Relaxed structures from a DFT study of SiHI2 adsorbed on Si-terminated C54-TiSi2(111) precovered with 3.7 N(CH3)2 per nm²

They can include metastable forms and reference structures, such as a clean host or a free molecule. Learned potentials proposed many of the starting structures, and made any amorphous part.

A slab (C10H31I2N5Si49Ti24), relaxed in rev-vdW-DF2 with the first 30 atoms held:
121
Lattice="11.8869 0 0 -3.2621 11.4608 0 0 0 25" pbc="T T F"
Si 0.07 2.651 6
Si 6.014 2.651 6
Si 2.945 6.471 6
Si 8.889 6.471 6
Si -0.123 10.292 6
Si 5.82 10.292 6
Si 3.042 1.896 6.934
Si 8.986 1.896 6.934
Si -0.026 5.716 6.934
Si 5.917 5.716 6.934
Si 2.849 9.536 6.934
Si 8.792 9.536 6.934
Ti 5.072 0.384 7.256
Ti 11.016 0.384 7.256
Ti 2.004 4.204 7.256
Ti 7.947 4.204 7.256
Ti -1.065 8.024 7.256
Ti 4.879 8.024 7.256
Ti -0.968 3.448 8.19
Ti 4.975 3.448 8.19
Ti 1.907 7.269 8.19
Ti 7.85 7.269 8.19
Ti -1.162 11.089 8.19
Ti 4.782 11.089 8.19
Si 1.062 1.936 8.512
Si 7.005 1.936 8.512
Si 3.937 5.757 8.512
Si 9.88 5.757 8.512
Si 0.868 9.577 8.512
Si 6.812 9.577 8.512
Si 3.964 1.209 9.434
Si 9.94 1.218 9.438
Si 6.865 5.045 9.446
Si 0.911 5.05 9.45
Si -2.152 8.846 9.459
Si 3.784 8.84 9.452
Si 2.911 3.489 9.729
Si 8.855 3.467 9.723
Si -0.134 7.276 9.728
Si 5.795 7.29 9.738
Si 2.712 11.095 9.684
Si 8.678 11.09 9.729
Si 5.93 2.733 10.55
Si 5.711 10.31 10.531
Si -0.02 2.729 10.555
Si 8.789 6.53 10.559
Si -0.275 10.337 10.567
Si 2.865 6.571 10.653
Ti 7.936 1.148 11.083
Ti 2.001 1.175 11.134
Ti 1.757 8.846 11.067
Ti -1.083 5.02 11.189
Ti 4.875 5.017 11.16
Ti 7.748 8.801 11.156
Ti 4.925 0.381 11.844
Ti -1.115 8.063 11.899
Ti 10.919 0.369 11.955
Ti 1.88 4.174 12.025
Ti 7.864 4.203 11.979
Ti 4.746 8.041 11.993
Si 3.96 2.708 12.093
Si 9.851 2.689 12.114
Si 6.846 6.538 12.174
Si 0.949 6.566 12.2
Si -2.21 10.334 12.235
Si 3.646 10.36 12.153
Si 6.258 2.33 12.888
Si 5.934 10.223 12.901
Si 0.242 2.462 12.955
Si 9.091 6.342 13.068
Si 3.347 5.89 13.176
Si 0.077 10.267 13.157
N 3.856 7.423 14.027
N 7.273 3.265 14.07
H 1.96 8.395 14.055
H 8.557 1.573 14.252
N 2.671 4.708 14.373
Si 8.035 11.192 14.403
H 4.273 3.328 14.513
H 5.858 4.764 14.453
H 5.765 6.658 14.585
C 2.856 8.296 14.678
C 8.214 2.429 14.847
H 1.047 6.017 14.784
N 9.264 6.5 14.818
H 3.291 9.296 14.835
H -1.158 4.998 14.895
H 8.807 10.024 14.934
N 0.184 10.225 14.899
H 4.691 0.458 14.966
C 6.655 4.234 14.981
C 4.905 7.154 15.042
H 7.776 7.975 15.009
H 9.095 3.019 15.148
C 3.431 3.691 15.11
H -1.013 8.518 15.1
H 2.786 2.831 15.343
H 7.414 4.959 15.307
C 1.628 5.224 15.275
H 5.251 8.109 15.461
H 0.942 4.41 15.556
C 10.178 5.666 15.574
C 8.423 7.351 15.64
H 2.568 7.884 15.662
C -0.445 9.22 15.729
C 0.968 11.189 15.652
H 7.719 2.039 15.753
H 6.237 3.731 15.872
H 4.51 6.531 15.868
I 0.459 1.504 16.026
H 3.82 4.105 16.06
H -0.981 6.273 16.145
I 6.027 10.658 16.137
H 2.079 5.629 16.202
H 1.779 10.695 16.223
H 9.63 5.037 16.305
H 7.778 6.752 16.315
H 9.023 8.021 16.28
H 0.31 8.641 16.3
H 3.592 0.277 16.369
H -1.135 9.681 16.461

A slab (C10H31I2N5Si49Ti24), relaxed in rev-vdW-DF2 with the first 30 atoms held:
121
Lattice="11.8869 0 0 -3.2621 11.4608 0 0 0 25" pbc="T T F"
Si 0.07 2.651 6
Si 6.014 2.651 6
Si 2.945 6.471 6
Si 8.889 6.471 6
Si -0.123 10.292 6
Si 5.82 10.292 6
Si 3.042 1.896 6.934
Si 8.986 1.896 6.934
Si -0.026 5.716 6.934
Si 5.917 5.716 6.934
Si 2.849 9.536 6.934
Si 8.792 9.536 6.934
Ti 5.072 0.384 7.256
Ti 11.016 0.384 7.256
Ti 2.004 4.204 7.256
Ti 7.947 4.204 7.256
Ti -1.065 8.024 7.256
Ti 4.879 8.024 7.256
Ti -0.968 3.448 8.19
Ti 4.975 3.448 8.19
Ti 1.907 7.269 8.19
Ti 7.85 7.269 8.19
Ti -1.162 11.089 8.19
Ti 4.782 11.089 8.19
Si 1.062 1.936 8.512
Si 7.005 1.936 8.512
Si 3.937 5.757 8.512
Si 9.88 5.757 8.512
Si 0.868 9.577 8.512
Si 6.812 9.577 8.512
Si 6.857 5.027 9.448
Si -2.153 8.876 9.434
Si 3.794 8.867 9.43
Si 3.991 1.215 9.457
Si 9.948 1.21 9.46
Si 0.929 5.032 9.456
Si 2.922 3.461 9.742
Si 8.875 3.459 9.71
Si -0.147 7.281 9.712
Si 5.79 7.3 9.731
Si 2.737 11.098 9.702
Si 8.679 11.116 9.753
Si 8.807 6.552 10.534
Si -0.047 2.692 10.615
Si 5.903 2.706 10.574
Si 2.827 6.534 10.558
Si -0.233 10.343 10.553
Si 5.748 10.404 10.618
Ti 7.932 1.213 11.08
Ti -1.065 5.001 11.081
Ti 4.864 4.994 11.109
Ti 1.822 8.826 11.093
Ti 7.74 8.82 11.147
Ti 1.996 1.195 11.178
Ti 5.026 0.394 11.879
Ti 7.839 4.16 11.891
Ti -1.173 8.035 11.949
Ti 10.862 0.382 11.997
Ti 1.932 4.163 12.026
Ti 4.727 7.928 12.02
Si 6.807 6.468 12.087
Si 4.013 2.684 12.183
Si 0.841 6.545 12.181
Si -2.244 10.369 12.175
Si 3.829 10.373 12.171
Si 9.986 2.767 12.272
Si 9.135 6.237 12.895
Si 0.123 10.181 12.92
Si 3.072 6.279 13.025
Si 6.075 9.713 13.132
Si 0.374 2.387 13.205
Si 6.301 2.458 13.156
N 6.713 11.154 14.018
H 8.116 0.704 14.085
N 2.783 5.026 14.286
N 5.485 8.464 14.314
H 4.86 4.605 14.355
H 7.367 7.496 14.523
Si -1.183 8.009 14.519
H 2.581 1.361 14.592
H 8.275 9.825 14.575
C 9.006 0.564 14.706
H 0.765 5.521 14.718
H 3.641 9.467 14.695
H 5.009 0.64 14.932
H 9.445 1.55 14.898
N 0.633 2.094 14.932
N 6.331 2.281 14.894
C 3.973 4.545 15.001
C 7.726 10.678 14.99
H 7.647 3.908 15.129
C 6.416 7.602 15.06
H 11.712 0.012 15.194
C 1.687 5.239 15.241
H 5.988 6.597 15.211
C 4.364 8.813 15.202
H -2.204 8.874 15.183
H 3.848 3.498 15.314
C 1.871 1.508 15.42
H 3.824 7.9 15.506
C 5.617 1.249 15.62
H 10.742 3.014 15.584
H 8.701 0.115 15.669
C 7.095 3.177 15.742
H 1.494 4.307 15.784
H 1.706 0.521 15.897
H 4.144 5.162 15.905
H 7.242 10.362 15.932
C -0.286 2.464 15.992
H 1.937 6.031 15.971
I 9.971 5.971 16.015
I 0.72 9.007 16.016
H 6.315 0.565 16.144
H 6.636 8.037 16.052
H 4.725 9.317 16.12
H 2.342 2.159 16.182
H 4.946 1.682 16.388
H 7.829 2.627 16.364
H 6.436 3.736 16.435
H 11.232 1.58 16.55
H 0.204 3.125 16.732

A slab (C10H31I2N5Si49Ti24), relaxed in rev-vdW-DF2 with the first 30 atoms held:
121
Lattice="11.8869 0 0 -3.2621 11.4608 0 0 0 25" pbc="T T F"
Si 0.07 2.651 6
Si 6.014 2.651 6
Si 2.945 6.471 6
Si 8.889 6.471 6
Si -0.123 10.292 6
Si 5.82 10.292 6
Si 3.042 1.896 6.934
Si 8.986 1.896 6.934
Si -0.026 5.716 6.934
Si 5.917 5.716 6.934
Si 2.849 9.536 6.934
Si 8.792 9.536 6.934
Ti 5.072 0.384 7.256
Ti 11.016 0.384 7.256
Ti 2.004 4.204 7.256
Ti 7.947 4.204 7.256
Ti -1.065 8.024 7.256
Ti 4.879 8.024 7.256
Ti -0.968 3.448 8.19
Ti 4.975 3.448 8.19
Ti 1.907 7.269 8.19
Ti 7.85 7.269 8.19
Ti -1.162 11.089 8.19
Ti 4.782 11.089 8.19
Si 1.062 1.936 8.512
Si 7.005 1.936 8.512
Si 3.937 5.757 8.512
Si 9.88 5.757 8.512
Si 0.868 9.577 8.512
Si 6.812 9.577 8.512
Si 3.978 1.212 9.438
Si 9.943 1.216 9.446
Si 0.919 5.039 9.449
Si 3.793 8.848 9.45
Si 6.863 5.037 9.452
Si -2.148 8.842 9.455
Si 2.927 3.481 9.743
Si 8.872 3.458 9.719
Si -0.129 7.274 9.719
Si 5.795 7.286 9.735
Si 2.717 11.101 9.704
Si 8.682 11.086 9.724
Si 5.708 10.328 10.532
Si -0.035 2.726 10.557
Si 5.908 2.706 10.581
Si 8.781 6.524 10.565
Si 2.868 6.576 10.633
Si -0.268 10.343 10.58
Ti 2.006 1.193 11.112
Ti 4.873 5.017 11.134
Ti 1.777 8.847 11.074
Ti 7.75 8.808 11.133
Ti 7.956 1.183 11.164
Ti -1.064 5.028 11.178
Ti 4.896 0.367 11.874
Ti 10.932 0.381 11.941
Ti 7.821 4.196 11.88
Ti -1.148 8.026 11.881
Ti 1.922 4.159 12.041
Ti 4.772 8.062 11.988
Si 4.021 2.693 12.166
Si 9.838 2.715 12.195
Si 6.859 6.53 12.198
Si 0.98 6.598 12.221
Si -2.182 10.34 12.243
Si 3.643 10.381 12.188
Si 0.262 2.458 12.944
Si 5.927 10.274 12.901
Si 6.335 2.282 13.103
Si 3.237 6.027 13.147
Si 9.114 6.283 13.088
Si 0.093 10.164 13.18
N 4.002 7.406 14.046
H 2.214 8.55 14.17
N 2.661 4.783 14.326
Si 8.044 11.12 14.36
H 8.474 3.419 14.505
H 4.56 3.865 14.53
H 5.697 6.208 14.565
H 0.879 5.855 14.733
N 6.652 2.407 14.814
H -1.156 4.691 14.794
N 9.225 6.154 14.844
C 3.093 8.312 14.777
H -1.421 8.401 14.831
N 0.153 9.79 14.884
H 8.52 9.792 14.865
C 5.051 6.981 15.004
H 3.628 9.241 15.03
C 3.606 3.94 15.066
H 3.19 2.93 15.206
C 1.564 5.156 15.23
H 7.807 7.668 15.182
H 1.867 10.94 15.232
C 7.777 3.166 15.321
H 5.663 7.855 15.273
H 4.874 1.514 15.482
H 0.999 4.258 15.527
C 10.187 5.311 15.521
C -0.733 8.864 15.552
C 8.39 6.925 15.743
H 2.76 7.837 15.718
H 7.439 4.112 15.789
C 1.067 10.444 15.796
I 0.901 1.174 15.91
C 5.812 1.909 15.884
H 4.59 6.585 15.927
H -0.153 8.057 16.045
I 5.933 11.02 16.037
H 8.332 2.577 16.073
H 3.802 4.37 16.067
H 1.958 5.636 16.147
H -0.971 5.913 16.096
H 9.688 4.635 16.24
H 7.691 6.277 16.307
H -1.331 9.375 16.331
H 6.329 1.108 16.445
H 0.546 11.196 16.42
H 9.002 7.469 16.487
H 1.53 9.709 16.481
H 5.574 2.718 16.601

A slab (C10H31I2N5Si49Ti24), relaxed in rev-vdW-DF2 with the first 30 atoms held:
121
Lattice="11.8869 0 0 -3.2621 11.4608 0 0 0 25" pbc="T T F"
Si 0.07 2.651 6
Si 6.014 2.651 6
Si 2.945 6.471 6
Si 8.889 6.471 6
Si -0.123 10.292 6
Si 5.82 10.292 6
Si 3.042 1.896 6.934
Si 8.986 1.896 6.934
Si -0.026 5.716 6.934
Si 5.917 5.716 6.934
Si 2.849 9.536 6.934
Si 8.792 9.536 6.934
Ti 5.072 0.384 7.256
Ti 11.016 0.384 7.256
Ti 2.004 4.204 7.256
Ti 7.947 4.204 7.256
Ti -1.065 8.024 7.256
Ti 4.879 8.024 7.256
Ti -0.968 3.448 8.19
Ti 4.975 3.448 8.19
Ti 1.907 7.269 8.19
Ti 7.85 7.269 8.19
Ti -1.162 11.089 8.19
Ti 4.782 11.089 8.19
Si 1.062 1.936 8.512
Si 7.005 1.936 8.512
Si 3.937 5.757 8.512
Si 9.88 5.757 8.512
Si 0.868 9.577 8.512
Si 6.812 9.577 8.512
Si 0.931 5.034 9.439
Si 6.853 5.029 9.448
Si -2.151 8.86 9.448
Si 3.797 8.86 9.448
Si 3.992 1.202 9.46
Si 9.93 1.202 9.453
Si 2.939 3.444 9.725
Si 8.856 3.454 9.703
Si -0.143 7.276 9.714
Si 5.803 7.297 9.748
Si 2.745 11.089 9.729
Si 8.675 11.112 9.743
Si -0.041 2.705 10.538
Si 5.867 2.691 10.579
Si 2.829 6.532 10.556
Si 8.783 6.528 10.571
Si -0.236 10.348 10.568
Si 5.744 10.389 10.64
Ti 1.992 1.182 11.124
Ti 7.913 1.197 11.073
Ti -1.07 5.001 11.112
Ti 4.871 4.995 11.133
Ti 7.758 8.84 11.149
Ti 1.816 8.843 11.163
Ti 4.996 0.39 11.899
Ti 1.896 4.213 11.925
Ti 7.809 4.188 11.879
Ti -1.227 8.013 11.877
Ti 10.914 0.394 12.01
Ti 4.798 7.97 12.045
Si 9.819 2.729 12.17
Si 6.895 6.497 12.153
Si 0.799 6.554 12.178
Si -2.123 10.367 12.224
Si 3.855 10.403 12.235
Si 3.907 2.686 12.255
Si 0.259 2.537 12.902
Si 3.152 6.267 12.941
Si 9.254 6.126 13.113
Si 0.142 10.024 13.072
Si 6.174 2.589 13.168
Si 6.14 9.812 13.158
N 6.827 11.228 14.066
H 8.343 0.985 14.16
N 5.628 8.562 14.361
Si 1.648 4.347 14.466
H 7.504 7.582 14.492
H 1.939 8.498 14.632
H 8.438 9.927 14.597
H 4.787 0.68 14.741
C 9.203 0.71 14.783
N 9.632 5.985 14.813
N 0.281 9.771 14.807
H 3.939 9.752 14.84
N 6.061 2.348 14.894
H -1.684 8.006 14.93
H 9.771 1.621 15.035
H 9.309 3.917 14.979
H 0.597 5.291 14.976
C 7.846 10.744 15.032
C 6.572 7.676 15.061
H 6.142 6.671 15.199
H -1.237 11.149 15.247
H 11.782 0.11 15.293
C 4.603 9.016 15.315
H 7.073 4.119 15.354
C 1.319 8.964 15.41
C 5.338 1.253 15.505
C 9.61 4.769 15.603
C -1.793 7.124 15.58
H 8.836 0.259 15.722
H 4 8.165 15.66
C -0.568 10.45 15.763
C 6.712 3.211 15.855
I 3.568 5.383 15.948
H 6.023 0.553 16.026
H -1.273 4.559 16.015
H -0.81 6.91 16.041
H 0.889 8.154 16.026
H 7.36 10.384 15.957
H 6.816 8.088 16.058
H 1.964 9.575 16.069
H 4.607 1.632 16.243
I 1.108 2.447 16.168
H 5.076 9.482 16.201
H 7.571 2.713 16.349
H -1.178 9.735 16.35
H 9.389 7.373 16.4
H 8.909 4.852 16.456
H 0.034 11.036 16.482
H 5.999 3.515 16.643

A slab (C10H30N5Si48Ti24), relaxed in rev-vdW-DF2 with the first 30 atoms held:
117
Lattice="11.8869 0 0 -3.2621 11.4608 0 0 0 25" pbc="T T F"
Si 0.07 2.651 6
Si 6.014 2.651 6
Si 2.945 6.471 6
Si 8.889 6.471 6
Si -0.123 10.292 6
Si 5.82 10.292 6
Si 3.042 1.896 6.934
Si 8.986 1.896 6.934
Si -0.026 5.716 6.934
Si 5.917 5.716 6.934
Si 2.849 9.536 6.934
Si 8.792 9.536 6.934
Ti 5.072 0.384 7.256
Ti 11.016 0.384 7.256
Ti 2.004 4.204 7.256
Ti 7.947 4.204 7.256
Ti -1.065 8.024 7.256
Ti 4.879 8.024 7.256
Ti -0.968 3.448 8.19
Ti 4.975 3.448 8.19
Ti 1.907 7.269 8.19
Ti 7.85 7.269 8.19
Ti -1.162 11.089 8.19
Ti 4.782 11.089 8.19
Si 1.062 1.936 8.512
Si 7.005 1.936 8.512
Si 3.937 5.757 8.512
Si 9.88 5.757 8.512
Si 0.868 9.577 8.512
Si 6.812 9.577 8.512
Si 3.968 1.206 9.436
Si 0.912 5.048 9.449
Si 6.867 5.042 9.449
Si 9.957 1.209 9.456
Si -2.145 8.842 9.458
Si 3.795 8.844 9.457
Si 2.906 3.487 9.728
Si 8.856 3.457 9.725
Si -0.133 7.274 9.729
Si 5.801 7.29 9.741
Si 2.715 11.088 9.685
Si 8.683 11.086 9.723
Si 5.928 2.73 10.541
Si 8.785 6.534 10.546
Si -0.013 2.731 10.576
Si -0.276 10.332 10.575
Si 5.712 10.299 10.561
Si 2.869 6.564 10.659
Ti 1.994 1.165 11.12
Ti 7.935 1.154 11.079
Ti 1.767 8.846 11.059
Ti -1.084 5.024 11.179
Ti 4.878 5.012 11.178
Ti 7.763 8.811 11.158
Ti 4.939 0.375 11.845
Ti 10.915 0.378 11.899
Ti -1.113 8.071 11.908
Ti 1.863 4.175 12.024
Ti 7.867 4.206 11.982
Ti 4.737 8.036 11.986
Si 3.949 2.7 12.08
Si 9.85 2.689 12.118
Si 6.835 6.542 12.17
Si 0.952 6.57 12.194
Si 3.656 10.351 12.166
Si -2.194 10.35 12.26
Si 6.24 2.355 12.885
Si 5.975 10.238 12.931
Si 0.258 2.417 12.951
Si 9.085 6.343 13.024
Si 3.372 5.846 13.207
Si 0.104 10.275 13.162
N 7.241 3.259 14.109
N 3.846 7.409 14.051
H 1.915 8.307 14.068
H 8.55 1.584 14.289
N 2.607 4.663 14.378
H 4.131 3.19 14.548
H 5.802 4.745 14.461
H 5.791 6.739 14.604
C 2.813 8.247 14.692
H 0.987 5.986 14.754
N 9.288 6.688 14.751
H 7.943 8.305 14.788
H 3.207 9.268 14.833
H 4.771 0.451 14.947
C 8.175 2.421 14.891
N 0.23 10.246 14.91
C 6.601 4.228 15.004
H -1.272 5.08 14.976
C 4.934 7.258 15.042
C 3.277 3.583 15.111
H -0.979 8.557 15.135
H 9.037 3.024 15.222
C 1.542 5.178 15.249
H 2.569 2.75 15.275
H 7.341 4.971 15.34
H 5.272 8.262 15.353
H 0.832 4.365 15.481
C 8.437 7.609 15.482
C 10.078 5.814 15.596
C 0.997 11.231 15.646
H 2.54 7.836 15.682
H 7.662 2.012 15.783
C -0.448 9.292 15.756
H 6.173 3.728 15.894
H 4.585 6.711 15.941
H 3.636 3.937 16.098
H 7.656 7.072 16.059
H 1.959 5.555 16.204
H -1.069 6.383 16.191
H 9.022 8.201 16.207
H 3.606 0.376 16.306
H 9.439 5.257 16.311
H 1.765 10.751 16.286
H 0.27 8.746 16.403
H -1.18 9.789 16.425
